AlB4NP4 [R3m], at 20 GPa by HSE -> calculated E<sub>g</sub> 0.00 eV
tetragonal Sn<sub>2</sub>Cu<sub>2</sub>Ca [I4/mmm] by HSEsol+SOC -> calculated E<sub>g</sub> 0.00 eV
cubic Cu<sub>2</sub>Pd<sub>6</sub>B [Fm-3m] by HSE -> calculated E<sub>g</sub> 0.00 eV
orthorhombic InSc<sub>3</sub>YN<sub>5</sub> [Imm2] by AM05 -> calculated E<sub>g</sub> 0.46 eV
tetragonal Ni<sub>4</sub>HfS<sub>4</sub> [I-42m], (110) in-plane biaxial strain of +0.5% by HSE -> calculated E<sub>g</sub> 0.00 eV
rhombohedral BAl<sub>4</sub>PSb<sub>4</sub> [R3m] by GGA-PBEsol -> calculated E<sub>g</sub> 0.00 eV
cubic Cu<sub>4</sub>Cd<sub>3</sub>GeBi<sub>4</sub> [P-43m] by LDA -> calculated E<sub>g</sub> 0.00 eV
CoIr4Zn [P4/mmm] by HSE -> calculated E<sub>g</sub> 0.00 eV
rhombohedral RhCs<sub>3</sub>Cl<sub>6</sub> [R-3] by GW (G0W0@HSE06) -> calculated E<sub>g</sub> 5.03 eV
trigonal Co<sub>2</sub>SeS [P-3m1] by HSE -> calculated E<sub>g</sub> 0.00 eV
MgZn2SSe2 [Cmc21] by r2SCANh -> calculated E<sub>g</sub> 3.31 eV
monoclinic K<sub>2</sub>TeBr<sub>4</sub>I<sub>2</sub> [C2/m], (010) in-plane biaxial strain of -2% by r²SCAN -> calculated E<sub>g</sub> 1.92 eV